Computed values

With PBEsol, we obtain for the band of the O-H stretch of OH bonded to Hf and two Zr (one mode per cell) at the reacting site before the step O-HfCl3* + H2O → O-HfCl2(OH)* + HCl (earlier: HfCl4 binds at O-H and loses Cl as HCl) on ZrO₂(-111) (monoclinic, hydroxylated, 4.5 bridging OH/nm²) (1.3 nm² cell) (remark: not checked against measurements) an infrared intensity (per cell, field normal to the surface) of 10 km/mol.